First-principles data

compound, case, functional, Rh partial atomic charge (Hirshfeld) [e], F partial atomic charge (Hirshfeld) [e], Hirshfeld charge of the hydroxo ligand [e], Hirshfeld atomic spin population of rhodium, Hirshfeld atomic spin population of fluorine, Hirshfeld spin density on the hydroxide ligand
gaseous RhF(OH)⁺, "triplet, cation of: fluoro(hydroxo)rhodium", ωB97X-D3(BJ), 1.09, -0.15, 0.06, 1.28, 0.26, 0.46